We ran r²SCAN on MoPd₄Pt (P2/m) and found that its permittivity at 633 nm (ε1) is -17 and its permittivity at 633 nm (ε2) is 35.
We ran r²SCAN on Sc₄SnGe₂ (I4̄2d) and found that its permittivity at 633 nm (ε1) is 4.6 and its permittivity at 633 nm (ε2) is 20.
We ran r²SCAN on FeCoAl2 (P4/mmm) and found that its permittivity at 633 nm (ε1) is 0.92 and its permittivity at 633 nm (ε2) is 21.
We ran r²SCAN on CaSc₄Al₅ (P4/mmm) and found that its permittivity at 633 nm (ε1) is -1.6 and its permittivity at 633 nm (ε2) is 26.
When NbCo (Pnma) is calculated with r²SCAN, the permittivity at 633 nm (ε1) is 4.8 and the permittivity at 633 nm (ε2) is 38.
We ran r²SCAN on In4Ge (C2/m) and found that its permittivity at 633 nm (ε1) is -35 and its permittivity at 633 nm (ε2) is 27.
When AcPd₄Cd (F4̄3m) is calculated with r²SCAN, the permittivity at 633 nm (ε1) is 3.4 and the permittivity at 633 nm (ε2) is 28.
We ran r²SCAN on Co3Ge7 (Im-3m) and found that its permittivity at 633 nm (ε1) is 20 and its permittivity at 633 nm (ε2) is 32.
When CaZn₇Al₅ (Imm2) is calculated with r²SCAN, the permittivity at 633 nm (ε1) is -25 and the permittivity at 633 nm (ε2) is 37.
We ran r²SCAN on La2PdCuZn4 (Amm2) and found that its permittivity at 633 nm (ε1) is -2.4 and its permittivity at 633 nm (ε2) is 26.
When Ba₃AgGa₂ (Cmmm) is calculated with r²SCAN, the permittivity at 633 nm (ε1) is -7.6 and the permittivity at 633 nm (ε2) is 11.
When Sr₃Au₂Ga₉ (Immm) is calculated with r²SCAN, the permittivity at 633 nm (ε1) is -2.7 and the permittivity at 633 nm (ε2) is 25.
We ran r²SCAN on FeIrCuGa (F4̄3m) and found that its permittivity at 633 nm (ε1) is -1.1 and its permittivity at 633 nm (ε2) is 17.
When MnRh₄Zn₃ (Pmmm) is calculated with r²SCAN, the permittivity at 633 nm (ε1) is -1.6 and the permittivity at 633 nm (ε2) is 17.
We ran r²SCAN on Ba₂Au₃In₄Sb (P4̄m2) and found that its permittivity at 633 nm (ε1) is -2.8 and its permittivity at 633 nm (ε2) is 18.
We ran r²SCAN on Sc₄HfRu₅ (P4/mmm) and found that its permittivity at 633 nm (ε1) is 6.2 and its permittivity at 633 nm (ε2) is 11.
We ran r²SCAN on Mg₅InSn₄ (P4/mmm) and found that its permittivity at 633 nm (ε1) is -18 and its permittivity at 633 nm (ε2) is 3.2.
When NiPdAl₂ (P4/mmm) is calculated with r²SCAN, the permittivity at 633 nm (ε1) is -2.1 and the permittivity at 633 nm (ε2) is 4.8.
We ran r²SCAN on MgRh₃ (Imm2) and found that its permittivity at 633 nm (ε1) is -15 and its permittivity at 633 nm (ε2) is 33.
We ran r²SCAN on Pd₂AuAl₃ (P4/mmm) and found that its permittivity at 633 nm (ε1) is -2.1 and its permittivity at 633 nm (ε2) is 14.
We ran r²SCAN on YNiRu₂B (P4/mmm) and found that its permittivity at 633 nm (ε1) is 3.2 and its permittivity at 633 nm (ε2) is 22.
When LaCo₂Al₉ (P6/mmm) is calculated with r²SCAN, the permittivity at 633 nm (ε1) is -2.4 and the permittivity at 633 nm (ε2) is 33.
When La₂Rh₃Ge (R3̄m) is calculated with r²SCAN, the permittivity at 633 nm (ε1) is -0.05 and the permittivity at 633 nm (ε2) is 22.
When Ca₂AgGe (P4/mmm) is calculated with r²SCAN, the permittivity at 633 nm (ε1) is -4.5 and the permittivity at 633 nm (ε2) is 12.